crystal, case, method, remark, energy relative to the polar orthorhombic Pca2_1 film [meV per formula unit]
antipolar orthorhombic (Pbca) Hf0.5Zr0.5O2 with Sr on 3.12% of the cation sites and compensating vacancies on 1.56% of the O sites, "clamped to the polar phase's (001) plane at -1% biaxial strain, in its own lowest orientation, one quasi-random Zr16Hf15SrO63 cell", r2SCAN+rVV10, not checked against measurements, -21.1
"Sn:HfO2 in the non-polar Pbcn phase, 6.25% Sn on cation sites", "clamped to the polar phase's (001) plane at +2% biaxial strain, in its own lowest orientation, one quasi-random Hf30Sn2O64 cell", HSE06 on r2SCAN+rVV10 geometries, not checked against measurements, 33.4
antipolar orthorhombic (Pbca) ZrO2 with Gd on 12.5% of the cation sites and compensating vacancies on 3.12% of the O sites, "clamped to the polar phase's (111) plane at 0% biaxial strain, in its own lowest orientation, one quasi-random Zr28Gd4O62 cell", GGA-PBEsol, not checked against measurements; a more distorted form of the stress-free polar phase is lower, -14.1
Pca2₁ Hf0.5Zr0.5O2 with an uncompensated oxygen-vacancy concentration of 1.56% of the O sublattice, "clamped to the polar phase's (111) plane at 0% biaxial strain, in its own lowest orientation, one quasi-random Hf16Zr16O63 cell", GGA-PBEsol, not checked against measurements, 0.0